{"compound": "TiPtSe4", "space_group": "C2/m, No. 12", "system": "free-standing 2D crystal, 3 ML", "method": "HSE12", "remark": "doubtful: this k-mesh is coarse for a metal", "CBM depth below vacuum [eV]": 4.6}
{"compound": "cesium tin fluoride", "space_group": "Pnma, No. 62", "system": "(010) facet, 9.0-Å-thick slab", "method": "DFT-PBEsol", "CBM depth below vacuum [eV]": 1.4}
{"compound": "Cs2KNiF6", "space_group": "Fm-3m, No. 225", "system": "(110) facet, 6.3-Å-thick slab", "method": "DFT-HSE06", "CBM depth below vacuum [eV]": 3.8}
{"compound": "YCuSTe", "space_group": "P21/c", "system": "(010) surface, 7.4 Å film", "method": "DFT-PBEsol", "CBM depth below vacuum [eV]": 4.3}
{"compound": "In3AlN3P", "space_group": "P3m1, No. 156", "system": "(11-20) facet, 8.9-Å-thick slab", "method": "MS-PBEl", "CBM depth below vacuum [eV]": 4.3}
{"compound": "LiInI4O12", "space_group": "P-1, No. 2", "system": "free-standing 2D crystal, 2 ML", "method": "HSE06+D3", "CBM depth below vacuum [eV]": 3.1}
{"compound": "InSiTe3", "system": "Ga incorporated on the In sublattice in a sheet, 1/6 substitution", "method": "DFT-r2SCAN", "CBM depth below vacuum [eV]": 4.6}
{"compound": "CsAlH2", "space_group": "Cmcm, No. 63", "system": "(100) facet, 8.9-Å-thick slab", "method": "DFT-HSE06", "CBM depth below vacuum [eV]": 2.1}
{"compound": "Rb2ZrCl2I4", "space_group": "C2/m, No. 12", "system": "(001) facet, 6.4-Å-thick slab", "method": "MS0", "CBM depth below vacuum [eV]": 3.7}
{"compound": "Cs2CaCd2S4", "space_group": "C2/m, No. 12", "system": "(010) facet, 8.4-Å-thick slab", "method": "HSE12", "CBM depth below vacuum [eV]": 2.3}
{"compound": "germanium-III", "system": "(100) facet, d_slab = 5.9 Å, hydrogen termination", "method": "DFT-PBEsol", "CBM depth below vacuum [eV]": 3.9}
{"compound": "Ga2S2Te", "space_group": "Cc, No. 9", "system": "(010) facet, 13.9-Å-thick slab", "method": "DFT-r2SCAN", "CBM depth below vacuum [eV]": 4.4}
{"compound": "BPSe4", "space_group": "I-4, No. 82", "system": "(100) facet, 11.2-Å-thick slab", "method": "DFT-HSE06", "CBM depth below vacuum [eV]": 3.8}
{"compound": "Ba2GeO2S2", "space_group": "P2_1/m, No. 11", "system": "(010) facet, 15.3-Å-thick slab", "method": "DFT-PBEsol", "CBM depth below vacuum [eV]": 2.8}
{"compound": "ordered Mg0.5Hg0.5S", "system": "film with its surfaces parallel to the (010) planes, ~9 Å thick, indexed on the ordered crystal's axes, outermost Hg replaced by Zn", "method": "HISS+SOC", "CBM depth below vacuum [eV]": 3.7}
{"compound": "ordered Rb0.5K0.5AgTe", "space_group": "P-3m1, No. 164", "system": "(11-20) facet, 9.5-Å-thick slab", "method": "DFT-r2SCAN", "CBM depth below vacuum [eV]": 2.6}
{"compound": "ordered Mg0.5Zn0.5SiO3", "space_group": "C2/c, No. 15", "system": "(110) facet, 12.9-Å-thick slab", "method": "HSE12", "CBM depth below vacuum [eV]": 2.8}
{"compound": "Ca2NbN3", "space_group": "C2/c, No. 15", "system": "(001) facet, 10.5-Å-thick slab", "method": "TASK", "CBM depth below vacuum [eV]": 0.5}
{"compound": "ordered Ga0.4Al0.6Sb", "space_group": "I-4m2, No. 119", "system": "(100) facet, 8.7-Å-thick slab", "method": "DFT-HSE06", "CBM depth below vacuum [eV]": 3.9}
{"compound": "rock-salt GaN", "space_group": "Fm-3m", "system": "(110) surface, 13.4 Å film", "method": "DFT-HSE06", "CBM depth below vacuum [eV]": 4.2, "expt.": "GaN (P63mc): electron affinity 4.06 eV (approximate)"}
{"compound": "trirutile zinc tantalate", "system": "(001) facet, 4.6-Å-thick slab", "method": "DFT-HSE06", "CBM depth below vacuum [eV]": 6.7}
{"compound": "KAuBr3", "space_group": "C2/m, No. 12", "system": "(100) facet, 16.2-Å-thick slab", "method": "optB88-vdW", "CBM depth below vacuum [eV]": 5.2}
{"compound": "NaGdSe2", "space_group": "R-3m, No. 166", "system": "(11-20) facet, 4.1-Å-thick slab", "method": "HSEsol", "CBM depth below vacuum [eV]": 2.6}
{"compound": "YHBrI", "space_group": "P63mc", "system": "sheet, 2 layers", "method": "r²SCAN+rVV10", "remark": "doubtful", "CBM depth below vacuum [eV]": 2.6}
{"compound": "beta-technetium trichloride", "system": "free-standing 2D crystal, 1 monolayer", "method": "HSE06+D3(BJ)", "remark": "doubtful", "CBM depth below vacuum [eV]": 5.6}
{"compound": "ordered GeSe0.5Te0.5", "space_group": "Pmc2_1, No. 26", "system": "free-standing 2D crystal, 1 monolayer", "method": "r²SCAN+rVV10", "remark": "doubtful", "CBM depth below vacuum [eV]": 3.3}
{"compound": "Rb2PdO2", "space_group": "Cmc2_1, No. 36", "system": "(010) facet, 11.2-Å-thick slab", "method": "DFT-r2SCAN", "CBM depth below vacuum [eV]": 1.3}
{"compound": "CdPSe2S", "space_group": "C2/m, No. 12", "system": "free-standing 2D crystal, 1 monolayer", "method": "LDA+SOC", "CBM depth below vacuum [eV]": 4.5}
{"compound": "BiAlO3", "system": "(001) film, about 10 Å thick (on the ordered crystal's own axes), with La for the outermost Bi", "method": "DFT (LDA)", "CBM depth below vacuum [eV]": 2.8}
{"compound": "KZrF5", "space_group": "Immm, No. 71", "system": "(001) facet, 9.1-Å-thick slab", "method": "DFT (LDA)", "CBM depth below vacuum [eV]": 3.8}
{"compound": "strontium iodide", "space_group": "R-3m, No. 166", "system": "free-standing 2D crystal, 3 ML", "method": "HISS", "CBM depth below vacuum [eV]": 2.4}
{"compound": "cadmium sulphide", "space_group": "Pmmn, No. 59", "system": "(010) facet, 6.4-Å-thick slab", "method": "TASK", "CBM depth below vacuum [eV]": 3.1, "expt.": "CdS (P63mc): electron affinity 4.5 eV (approximate value)"}